First-principles data

We ran r2SCAN meta-GGA on Nb₂Zn₃Al (space group P6₃/mmc, No. 194) and found that its theoretical VBM–CBM gap is 0.00 eV.
When Ba₂PaO₄ (space group Pbam, No. 55) is calculated with HSE06 hybrid DFT, the theoretical VBM–CBM gap is 0.34 eV.
We ran HSE06 hybrid DFT on CsLaZnTe₃ (space group Cmcm, No. 63) and found that its theoretical VBM–CBM gap is 2.27 eV. In the lab, CsLaZnTe3 (Cmcm) shows a band gap of 2.12 eV (orthorhombic, approximate).
When La₃GeN (space group Pm3̄m, No. 221) is calculated with r²SCAN+rVV10, the theoretical VBM–CBM gap is 0.00 eV.
We ran HSE06 hybrid DFT on NiBSe₃ (space group C2/m, No. 12) and found that its theoretical VBM–CBM gap is 0.41 eV.
We ran HSE06+D3 on α-La₂S₃ and found that its theoretical VBM–CBM gap is 1.61 eV. In experiments on La2S3 (phase not stated), the band gap is 2.8 eV.
When delafossite CuInO₂ (space group R3̄m, No. 166) is calculated with r2SCAN meta-GGA, the theoretical VBM–CBM gap is 0.68 eV.
When SrGa₂S₄ (space group Fddd, No. 70) is calculated with r²SCANh, the theoretical VBM–CBM gap is 3.93 eV. Experiment gives SrGa2S4 (Fddd) a band gap of 4.4 eV (orthorhombic).
When PdAsSe (space group P2₁3, No. 198) is calculated with r2SCAN meta-GGA, the theoretical VBM–CBM gap is 0.00 eV.
When Bi₂In₂Se₅ (space group P3̄m1, No. 164) is calculated with HSE06 hybrid DFT, the theoretical VBM–CBM gap is 0.00 eV.
We ran r2SCAN meta-GGA on SrDy₃Mn₄Si₄ (space group P4mm, No. 99) (remark: 4f levels left out) and found that its theoretical VBM–CBM gap is 0.00 eV.
When TlErS₂ (space group R3̄m, No. 166) is calculated with DD-RSH-CAM (remark: 4f levels left out), the theoretical VBM–CBM gap is 2.18 eV.
We ran HSE06 hybrid DFT on InAl₇As₈ (space group F4̄3m, No. 216) and found that its theoretical VBM–CBM gap is 2.05 eV.
When BaTe₂O₆ (space group Cmcm, No. 63) is calculated with HSE06 hybrid DFT, the theoretical VBM–CBM gap is 3.33 eV.
When Cd₂SnSiP₄ (space group I4̄, No. 82) (start: r²SCAN) is calculated with GW (G₀W₀@r²SCAN), the theoretical VBM–CBM gap is 1.98 eV.
When VSeCl (space group I-4m2) is calculated with r2SCAN meta-GGA, the theoretical VBM–CBM gap is 0.62 eV.